DFT results

## hexagonal RuMoCN in P-6m2, under 2 GPa pressure
r2SCAN meta-GGA results
DOS within ~0.2 eV of EF: 0.671 states/eV per atom

## cubic MgCuZn2 in Fm-3m
DFT (PBEsol) results
DOS within ~0.2 eV of EF: 0.232 states/eV per atom
average vF: 12.37 10⁵ m/s

## tetragonal Ni6GeSi in P4/mmm, -1% (001) biaxial strain
optB88-vdW results
remark: doubtful
DOS within ~0.2 eV of EF: 0.476 states/eV per atom

## tetragonal WTi2 in I4/mmm, biaxially strained by +1.5% in the (001) plane, cell otherwise fixed
DFT (PBEsol) results
DOS within ~0.2 eV of EF: 1.747 states/eV per atom
average vF: 2.576 10⁵ m/s
total energy per atom referenced to zero strain: 6.895 meV atom⁻¹
mean in-plane stress σ∥ (positive = tensile): 5.039 GPa

## Fe3CoB4 in Pm, -2% uniaxial strain along [001]
r2SCAN meta-GGA results
DOS within ~0.2 eV of EF: 0.592 states/eV per atom
spin polarization near the Fermi level: -26.81 %
largest on-site spin moment: 2.039 μ_B
total energy per atom referenced to zero strain: 3.098 meV atom⁻¹
σ_uniaxial (tensile > 0): -6.066 GPa

## Ti3Ni2Al4 in C222
DFT (PBEsol) results
DOS within ~0.2 eV of EF: 0.873 states/eV per atom

## cubic PtCd2 in Fm-3m
DFT (PBE) results
DOS within ~0.2 eV of EF: 0.304 states/eV per atom
average vF: 10.99 10⁵ m/s
G_VRH: 17.07 GPa
isotropic Young's modulus in the Voigt–Reuss–Hill (VRH) scheme: 48.05 GPa
second-order elastic constant C11: 110.7 GPa
second-order elastic constant C12: 74.96 GPa

## γ-TiAl in P4/mmm, under 3 GPa pressure
DFT (PBE) results
DOS within ~0.2 eV of EF: 0.900 states/eV per atom
average vF: 3.689 10⁵ m/s
directionally averaged bare plasma frequency: 4.887 eV
basal-plane Drude plasma energy ħω_p: 5.056 eV
intraband plasma energy for polarisation parallel to the c axis: 4.530 eV
ρ0λ averaged over transport directions: 8.761 10⁻¹⁶ Ω m²

## monoclinic CoNiB2 in P2_1/m, [001] axis strained uniaxially by -2.4%
revPBE results
remark: doubtful: the average over energy may be far from the value at the Fermi level itself, and can even change the other way
DOS within ~0.2 eV of EF: 0.454 states/eV per atom

## orthorhombic Sc2ZrNbAg4 in Pmm2
r2SCAN meta-GGA results
DOS within ~0.2 eV of EF: 0.962 states/eV per atom

## hexagonal NbReS2Se2 in P-6m2
DFT-LDA results
DOS within ~0.2 eV of EF: 0.716 states/eV per atom

## orthorhombic Ba2AuSbSe4 in Pmmm
LAK results
DOS within ~0.2 eV of EF: 0.207 states/eV per atom

## cubic TiV2 in Fd-3m, [111] axis strained uniaxially by -1.5%
optB88-vdW results
DOS within ~0.2 eV of EF: 2.515 states/eV per atom

## rhombohedral GeSi7 in R3
DFT (PBEsol) results
DOS within ~0.2 eV of EF: 0.121 states/eV per atom

## rock-salt TaC in Fm-3m
DFT (PBE) results
DOS within ~0.2 eV of EF: 0.314 states/eV per atom
average vF: 9.616 10⁵ m/s

## orthorhombic GaAlNAs in Pmm2, constrained to the GaAlNP lattice
DFT (PBEsol) results
DOS within ~0.2 eV of EF: 0.158 states/eV per atom
average vF: 3.880 10⁵ m/s